Computed values

[rev-vdW-DF2 with spin-orbit coupling] GaSe multilayer of 4 layers stacked AbbA-CaaC-AccA-CbbC, stacking order: bottom → top, anions: uppercase (remark: not checked against measurements): share of the conduction band minimum on layer 1 from the bottom = 21 %, share of the conduction band minimum on layer 2 from the bottom = 29 %, share of the conduction band minimum on layer 3 from the bottom = 29 %, share of the conduction band minimum on layer 4 from the bottom = 21 %
[r²SCAN+rVV10] 4-layer stack of WSi2N4 in AbBcBbA BcCaCcB CaAbAaC BcCaCcB stacking, stacking order: bottom → top, anions: uppercase (remark: not checked against measurements): share of the conduction band minimum on layer 1 from the bottom = 0.00 %, share of the conduction band minimum on layer 2 from the bottom = 0.00 %, share of the conduction band minimum on layer 3 from the bottom = 100 %, share of the conduction band minimum on layer 4 from the bottom = 0.00 %